Simulation summary

According to rev-vdW-DF2, the (101) face of tetragonal Hf4SiP (P4/mcc) (t_film = 10.1 Å) has a density of states within about 0.2 eV of the Fermi level of 0.607 states/eV per atom.